Calculated properties

IrTi (space group Cmcm, #63) was studied in DFT-r2SCAN, where its E_form equals -0.95 eV atom⁻¹.